First-principles data

Bi_4 cluster on a 1T-PtSe2 monolayer, most stable structure located, not reacted with the substrate / rev-vdW-DF2 (remark: the same calculation in r2SCAN+rVV10 missed its lab check) / E_b = [n E_adatom/slab − E_cluster/slab − (n − 1) E_slab]/n: 1.58 eV / detachment energy of one atom to an isolated adatom: 2.45 eV / per-atom atomization energy of the supported cluster, to free atoms and the bare surface: 2.43 eV / fragmentation energy into adsorbed clusters of 2 and 2 atoms: 2.46 eV
Nb5 cluster adsorbed on monolayer MoTe2, most stable structure located, not reacted with the substrate / PBEsol (remark: the same calculation in r2SCAN+rVV10 missed its lab check; rests on an intact structure that is metastable against reacting with the surface) / E_b = [n E_adatom/slab − E_cluster/slab − (n − 1) E_slab]/n: 2.54 eV / detachment energy of one atom to an isolated adatom: 3.82 eV / fragmentation energy into adsorbed clusters of 3 and 2 atoms: 4.57 eV